DFT results

At the r²SCAN+rVV10 level, layered hexagonal (held flat) Zn0.67Mg0.33O with Na on 8.33% of the cation sites and compensating vacancies on 4.17% of the O sites (stress-free, one quasi-random Zn28Mg16Na4O46 cell) (remark: not checked against measurements) shows a unit-cell parameter a of 3.476 Å and a unit-cell edge c of 4.337 Å.

According to LDA, sphalerite-structure Al0.67Sc0.33N:(Ca,Hf) with 8.33 at.% Ca and 8.33 at.% Hf relative to all cations (relaxed lattice parameters and positions (zero stress), one Al24Sc16Hf4Ca4N48 SQS, no configurational averaging) (remark: not checked against measurements) has a unit-cell parameter a of 4.606 Å.